With optB86b-vdW, we obtain for a bilayer of MoSiGeN4 (N-Ge-N-Mo-N-Si-N from the bottom) on MoSiGeN4 (N-Si-N-Mo-N-Ge-N from the bottom) in AbBcBbA CbBaBbC stacking (sites lettered from the bottom, anions in capitals) (remark: not checked against measurements) an energy relative to AbBcBbA BaAcAaB stacking of 30.74 meV per unit cell, a vertical separation between the closest atomic planes of neighboring layers of 2.964 Å, a frequency of the shearing vibration between rigid layers of 11.0 cm-1 and an interlayer breathing mode frequency in the rigid-layer approximation of 27.9 cm-1. With DD-PBE0 on HSE06 geometries, we obtain for the Be-vacancy pair (BeGa–VGa) in gallium nitride (GaN) (charge -1, spin 3/2, about C1 symmetry, nucleus: Ga with 4 N at 1.93 to 1.96 Å, 1.93 Å from the atom with the most spin) a C$_Q$(⁶⁹Ga) of -12.7 MHz and an integrated spin magnetization in the atom's Voronoi volume of -0.004 electrons. With DD-PBE0 on HSE06 geometries, we obtain for Mg incorporated on the Si sublattice (MgSi) in zinc-blende silicon carbide (3C polytype, charge -1, spin 1/2, about C3v symmetry, nucleus: Mg with 4 C at 2.06 to 2.20 Å, part of the defect, 2.2 Å from the atom with the most spin) a magnesium-25 quadrupole coupling constant eQV_zz/h of 18.1 MHz and an integrated spin magnetization in the atom's Voronoi volume of 0.050 electrons. Calculations on an O atom (bonded to 2 Ga and 2 Zn at 1.88 to 2.15 Å) in amorphous In-Ga-Zn oxide (In:Ga:Zn = 1:4:1) (defect-free, quenched sample 7) with LAK on r2SCAN geometries (remark: such values missed their lab check; a learned potential made the glass) yield a ¹⁷O C_Q of -1.48 MHz. Calculations on N substituting for O near the a-Al$_2$O$_3$/a-InGa$_3$Zn$_2$O$_8$ interface (1.8 Å into the amorphous Al2O3 from interface 1, at a site bonded to 2 Al + 1 Ga) with HSE06 (remark: one site in one model; this method missed its lab check) yield a defect level (0/-1) above E$_V$ of a-Al$_2$O$_3$ of 2.18 eV and a (0/-1) charge transition level below the CBM of amorphous Al$_2$O$_3$ of 3.26 eV. With r2SCAN ΔSCF on r2SCAN+rVV10 geometries, we obtain for a surface O atom (bonded to 2 Si, and to Zr of the adsorbate; 0.7 Å below the adsorbate-free surface's top heavy atom) beside intact adsorbed Zr(NMe2)4 on dried a-SiO$_2$ slab with a free OH coverage of 1.4 nm⁻² and strained Si exposed at the surface (coverage 0.69 per nm²) (remark: its lab check passed, but had no case like this; one small patch, and a learned potential made the glass; the surface is metastable, as it has a lower form) an O 1s binding energy (referenced to the vacuum level of the adsorbate-free surface, calibrated to one measured line) of 536.97 eV, an O 1s relative binding energy (substrate line set to zero) of -1.20 eV, an initial-state component of the O 1s binding energy shift with respect to the substrate line of -0.27 eV and a ΔBE_final(O 1s) vs. substrate peak of -0.93 eV. Calculations on a freestanding 1.01-nm-diameter nanowire oriented along the [100] direction of titanium aluminide (TiAl) in P4/mmm (indices of the four-atom cell, 20 atoms per repeat, as Al10Ti10) with r2SCAN (remark: this method missed its lab check on elements' work functions; magnetic here, unlike the bulk, perhaps spuriously) yield a work function of 3.57 eV. With rev-vdW-DF2, we obtain for SiH$_3$SiH$_2$ adsorbed on the Ir(211) surface precovered with 12.8 × 10^14 F atoms/cm² (1.09 nm² cell) (remark: the layer rearranges into a higher form than its reference, and a lower one may exist; an adsorbate has partly split; an adsorbed state may be short-lived) a total net Bader charge summed over the adsorbate atoms of 2.06 e, a work-function difference between the surface with and without the adsorbate of -0.93 eV and a highest harmonic wavenumber of the adsorbate of 2205 cm-1. With LAK on r2SCAN geometries, we obtain for a Ga atom (bonded to 5 O at 1.87 to 2.03 Å) in amorphous Ga-Zn-O with Ga:Zn = 5:1 (defect-free, quenched sample 4) (remark: such values missed their lab check; a learned potential made the glass) a ⁷¹Ga quadrupole coupling constant (C_Q) of -21.3 MHz. Calculations on an In atom (bonded to 5 O; 2.50 Å from the defect) at an O vacancy holding two H (charge 0; as two H on metals; the missing O was bonded to 3 In; nearest metals In at 1.8 Å, In at 2.3 Å, In at 2.4 Å, In at 3.1 Å and In at 3.3 Å) in amorphous In-Zn-O with In:Zn = 5:1 with LAK on r2SCAN geometries (remark: such values missed their lab check, which had only other elements; a learned potential made the glass) yield a C_Q(¹¹⁵In) of -169 MHz. With LDA on r2SCAN+rVV10 geometries, we obtain for an unsupported (010) nanosheet comprising 6 cationic layers of orthorhombic Pca21-Hf$_{0.5}$Zr$_{0.5}$O$_2$ (polar axis c, Hf and Zr in alternate planes, with 2 × (O added as a peroxide) on each face per 27 Å² cell) (remark: not checked against measurements) an absolute value of the vacuum-level discontinuity across the film of 1.02 eV. With HSE06, we obtain for Li on Ga's site next to Sn on Ga's site in β-Ga2O3 in C2/m (charge 0, spin 1/2, on the Ga site with 6 O at a mean 2.00 Å and the Ga site with 6 O at a mean 2.00 Å, about C1 symmetry, nucleus: Ga with 6 O at 1.93 to 2.05 Å, 2.05 Å from the atom with the most spin) (remark: the isotropic part lacks core polarization) a ⁶⁹Ga isotropic hyperfine coupling of -44.7 MHz and a dipolar hyperfine coupling T(⁶⁹Ga) (A∥ = A$_{iso}$ + 2T) of -0.46 MHz. With r2SCAN, we obtain for an H on metal at an O vacancy holding two H (charge +2) in amorphous In-Ga-Zn oxide (In:Ga:Zn = 1:1:4) (remark: such values missed their lab check, which had only other elements; a learned potential made the glass; some sites aren't minima in HSE06) an absolute ²H quadrupole coupling constant C_Q, averaged over 6 sites of 0.050 MHz, a magnitude of the ²H NQCC C_Q, lowest of 6 sites of 0.040 MHz, a highest absolute value of C_Q(²H) across 6 sites of 0.062 MHz and a spread (1 s.d.) in the absolute value of the nuclear quadrupole coupling constant C_Q of ²H among 6 sites of 0.010 MHz. With RPBE, we obtain for a single B adatom on bare TaC(100) (remark: the same calculation in r2SCAN+rVV10 missed its lab check on barriers) an adatom migration barrier for hopping in the most favourable direction of 0.440 eV. With r2SCAN+rVV10//rev-vdW-DF2, we obtain for the reaction Si3H8* → SiH3SiHSiH3* + H* on Co/Si-terminated CoSi(100) precovered with 1.3 iPr-amd per nm² (1.56 nm² cell, iPr-amd: N,N'-diisopropylacetamidinate) (remark: not checked against measurements; an adsorbate has partly split; an adsorbed state may be short-lived; it may split as it lands; the slab's lower magnetic state isn't used) a reaction energy at infinite separation of the adsorbed species of 0.18 eV. Calculations on the AlN cluster model Al(OH)$_2$(H$_2$O)-NH$_2$ in the intermediate state of its Al–N bond-breaking reaction with HCl in water (3 further explicit waters, etchant at 1 mol/L, its parts already together, a path on which the metal first binds the new group; at this point: with the bond whole and a new group other than water on the metal) with B3LYP-D4/C-PCM yield an Al–N distance to the leaving group of 2.055 Å, an Al–Cl distance to the incoming group of 2.245 Å and an angle between the newly formed bond and the leaving-group bond of 89 degrees. With PBEsol on HSE06 geometries, we obtain for the C-Cl pair (CAl–ClO) in sapphire (alumina) (charge +1, spin 1/2, about C1 symmetry, nucleus: O with 1 C at 1.35 Å and 2 Al at 1.87 to 2.17 Å, 1.35 Å from the atom with the most spin) a ¹⁷O isotropic hyperfine coupling constant of -20.1 MHz, an anisotropic part b of the ¹⁷O hyperfine interaction (A∥ = a$_{iso}$ + 2b) of -10.2 MHz, a ¹⁷O quadrupole coupling constant of -8.27 MHz and an integrated spin magnetization in the atom's Voronoi volume of 0.057 electrons. With HSE06 on r2SCAN geometries, we obtain for an O atom (bonded to 1 Ga and 2 Zn; 3.69 Å from the defect) at an O vacancy (charge 0; the missing O was bonded to 1 Ga and 3 Zn; nearest metals Ga at 1.6 Å, Zn at 1.7 Å, Zn at 2.6 Å, Zn at 2.8 Å and Ga at 3.2 Å) in amorphous Ga-Zn-O with Ga:Zn = 1:5 (remark: such values missed their lab check; a learned potential made the glass) a ¹⁷O C_Q of 3.87 MHz. Calculations on Co incorporated on the Ti sublattice (CoTi) in rutile titanium dioxide in P4$_2$/mnm (net spin 4 μB at charge -1 and 3 μB at charge -2) with DD-r2SCAN (remark: the spin is unsure; depends on the cell's size; such values missed their lab check) yield a relaxation energy in charge state -1, from the equilibrium geometry of charge state -2 of 0.78 eV, a dimensionless Huang–Rhys coupling constant S for the defect relaxing in charge state -1 from its charge -2 geometry of 16, an accepting-mode phonon energy ħΩ for charge state -1, along the -1/-2 configuration coordinate of 40 meV, a relaxation energy in charge state -2, from the equilibrium geometry of charge state -1 of 0.76 eV, a dimensionless Huang–Rhys coupling constant S for the defect relaxing in charge state -2 from its charge -1 geometry of 15 and an accepting-mode phonon energy ħΩ for charge state -2, along the -1/-2 configuration coordinate of 40 meV. Calculations on Pb incorporated on the Sb sublattice (PbSb) in orthorhombic antimony selenide (on the 4c site with 6 Se neighbours at a mean 2.95 Å) with r2SCAN+rVV10 with HSE06 band edges (remark: this method missed its lab check) yield a highest thermodynamically stable charge state of 1 e and a lowest thermodynamically stable charge state of -1 e. With HSE06-D3(BJ)//r2SCAN+rVV10, we obtain for the etch step *AsH + HCl(g) → Cl (on 1 In) + *AsH-H (HCl splitting its H-Cl bond; once the site has reacted with 1 HCl) on bare In0.5Ga0.5As(110) (1.46 nm² cell) (remark: its k-points omit Γ, so the gap may be too wide; the alloy is an ordered stand-in) a calculated thin-slab bandgap (before the etch step, surface states included) of 2.01 eV, a highest occupied orbital energy of the initial slab on the absolute vacuum scale of -5.77 eV, a lowest unoccupied level of the slab relative to the vacuum level before reaction of -3.77 eV, a calculated E$_g$ of the thin slab at the TS, surface states included of 2.01 eV and a calculated HOMO–LUMO gap of the thin slab with the reaction products adsorbed, including surface states of 2.04 eV. With r2SCAN+rVV10, we obtain for Ti-site co-doped Ruddlesden-Popper Sr$_5$Ti$_4$O$_{13}$ (1 Al + 1 Nb per 2-formula-unit cell) (lowest arrangement found, stress-free, space group C2) (remark: not checked against measurements) a calculated electronic band gap of 2.27 eV. With optB86b-vdW on r2SCAN geometries, we obtain for Sn dissolved in hafnium diboride (HfB$_2$) in P6/mmm (rich limits set by the pure elements or spontaneous vacancies, ignoring other compounds) (remark: the same calculation in r2SCAN missed its lab check; may not be converged with the cell's size; this route is in doubt) a Q (V_Hf mechanism, equilibrium, Hf-rich, from the most stable site) of 10.44 eV and an equilibrium activation energy for diffusion by the Hf vacancy mechanism, relative to its most stable site (B-rich limit) of 6.63 eV. With harmonic transition-state theory on optB88-vdW//rev-vdW-DF2, we obtain for the reaction Ni(tmeda)Cl2* → NiCl2* + tmeda* on Al/Ni-terminated NiAl(110) precovered with 11.0 H per nm² (1.64 nm² cell, tmeda: tetramethylethylenediamine) (remark: the same calculation in rev-vdW-DF2 missed its lab check on clean surfaces' barriers; any barrier to entering the layer is left out; only an estimate, as no saddle converged; may be too fast, as any rise to the separated fragments isn't counted) a log₁₀ of the reaction probability per gas-surface collision at 300 °C, without blocking by the layer of 0.0.